{"formula": "reaction Mo((CH3)3CN)2(N(CH3)2)2(g) + NH3(g) → Mo(s) + 5 HCN(g) + 7 CH4(g)", "xc": "RPBE//rev-vdW-DF2", "remark": "this method missed its lab check, putting depositions too far uphill", "electronic reaction energy [eV]": 3.02, "reaction free energy with each gas at 1 bar (200 °C) [eV]": -4.95, "reaction free energy with each gas at 1 bar (300 °C) [eV]": -6.42, "reaction free energy with each gas at 1 bar (400 °C) [eV]": -7.87}
{"formula": "Si3Ge (P-4m2) with Sn on 2.08% of the Si sites (7.5×10²⁰ cm⁻³)", "case": "ordered alloy, periodic array of neutral dopants, site beside 2 Si and 2 Ge, at the undoped r2SCAN lattice, site symmetry mm2, no spin-orbit coupling", "xc": "TASK on r²SCAN geometries", "remark": "not checked against measurements; another form is close in energy, and other methods may prefer it", "theoretical gap between the doped cell's filled and empty bands (at the sampled k-points) [eV]": 0.725}